First-principles data

Within PBEsol, Si: the Si(001) surface with 1 P and 2 H added, and 2 Si removed, structure 6c5f7c is found to have an E_rel (start = 0) of -0.28 eV.